First-principles data

1. Ge7Pd6Pt2Si (Cm): r2SCAN meta-GGA mean interatomic distance between silicon and its 8 nearest neighbouring atoms 2.625 Å, mean interatomic distance between germanium and its 8 nearest neighbouring atoms 2.679 Å
2. PtPdNi2Si4 (platinum palladium nickel silicide) (Pm): DFT (PBEsol) mean interatomic distance between silicon and its 8 nearest neighbouring atoms 2.501 Å
3. GeNi2PdPtSi3 (Pm): DFT (PBEsol) mean interatomic distance between silicon and its 8 nearest neighbouring atoms 2.516 Å, mean interatomic distance between germanium and its 8 nearest neighbouring atoms 2.551 Å